DFT results

Measurements on GeSSe (α) find a density of 4 g/cm³. Calculations on GeSSe [P21/c] with HSE06+D3 yield an a-axis lattice constant of 6.511 Å, a lattice parameter b of 8.499 Å, a lattice parameter c of 6.051 Å, a D_calc of 3.716 g/cm^3, a mean NN distance of 2.265 Å and a cell angle beta (conventional cell) of 101.4 degrees.
Calculations on Hf2CrN3 [Immm] with PET-OMat-S (machine-learned potential) yield an average volume per atom of 10.9 Å³/atom.
With HSE06, we obtain for a (101)-oriented surface of Au2Sn [I4/mmm] (10.2 Å thick layer) a calculated energy band gap of 0.00 eV.
Calculations on Cu2AgTaSSe3 [Cm] with mBJ yield an average electron effective mass of 1.23 m₀.
Calculations on V_{Zn}^0 in Tl2ZnI4 [P21] (vs. pure elements, 28 atoms/cell) with HSE06 (remark: doubtful: it includes the strain energy of another functional's geometry) yield an E_f of 3.28 eV.
Calculations on TiRu3Al2 [Cmmm] with PBEsol (remark: without LO-TO splitting) yield an ω_max(Γ) of 344 cm⁻¹.
With HSE12s, we obtain for a (110)-oriented surface of PtCu2Al [F-43m] (8.4 Å thick layer) an electron work function of 4.82 eV.
Calculations on Sb_{i}^0 in Ba6RhSb2 [P31m] (27-atom simulation cell) with HSE06 yield a D(E) averaged from about 0.4 eV below to about 0.4 eV above E_F of 0.566 states/eV per atom.
Calculations on Ga substituting for Si (site 2 of 5) in Sn2Si5C6Ge [Cm] (6.67% Ga) with r²SCAN yield an a-axis lattice constant of 11.17 Å, a lattice parameter b of 3.204 Å, a lattice parameter c of 10.13 Å, an average distance from the dopant site to its 3 nearest neighbors of 2.022 Å and a ΔV_atom/V_atom of 0.624 %.
With PBEsol, we obtain for In2Al5P3As4 [P1] an a-axis lattice constant of 4.033 Å, a lattice parameter b of 4.034 Å and a lattice parameter c of 23.17 Å.
With r²SCAN, we obtain for a (100)-oriented surface of Cs5F4Cl [C2/m] (12.5 Å thick layer) a surface energy per unit area of 0.20 J m⁻².
With LDA, we obtain for Pb_{V} in scheelite-type scandium vanadate (dopant: Pb, 10%) a total magnetic moment per cell of 0.999 μB and a largest on-site spin moment of 0.099 μB.
With PBEsol, we obtain for a film, in (100) orientation, of TaCo2Ni (thickness of about 9 Å, with substitution of the outermost Co by Ir) a calculated energy band gap of 0.00 eV.
Calculations on PbCdSn2Te4 [Imma] with TM (remark: doubtful) yield a D(E) averaged from about 0.4 eV below to about 0.4 eV above E_F of 0.167 states/eV per atom.
Calculations on a (001)-oriented surface of Ca2RhN2 [I4/mmm] (12.2 Å thick layer) with r²SCAN yield a surface energy per unit area of 0.89 J m⁻².
Calculations on the (110) surface of Ti3Fe4Ga [P4/mmm] (8.2 Å film) with r²SCAN (remark: doubtful: it includes the strain energy of another functional's geometry) yield a surface energy per unit area of 2.08 J m⁻².
In experiments on undoped CuGaTe2 (chalcopyrite, I-42d), the band gap is 1.24 eV. With r²SCAN, we obtain for Pd_{Ga} in chalcopyrite copper gallium telluride (site fraction 1/10) a calculated largest eigenvalue gap in the neighborhood of the Fermi level of 0.527 eV and a calculated HOMO-LUMO gap of 0.000 eV.
With SCAN+rVV10, we obtain for a (001)-oriented surface of Sc2MoO6 [P42/mnm] (18.5 Å thick layer) an IP of 4.63 eV.
With HISS, we obtain for a (100)-oriented surface of Sc2NiIn2Sn4 [Cmmm] (8.5 Å thick layer) (remark: doubtful: it includes the strain energy of another functional's geometry) a surface energy per unit area of 0.99 J m⁻².
Calculations on a (11-20)-oriented surface of RbAu3Si [R3m] (6.8 Å thick layer) with PBEsol yield a surface energy per unit area of 0.63 J m⁻².
Calculations on a film, in (010) orientation, of Ag3O4 (silver(II,III) oxide) (around 9 Å in thickness) with r²SCAN yield a calculated energy band gap of 0.00 eV.
With HSE06, we obtain for Nb_{V} in LaVO4 (lanthanum vanadate) [P21/c] (site fraction 1/4) a substitution energy E_sub of -0.12 eV.
Calculations on La3Ag2 [Fmmm] with PBEsol yield an average volume per atom of 27.5 Å³/atom.
With r²SCAN, we obtain for V5Cu [P2/m] an average volume per atom of 13.0 Å³/atom.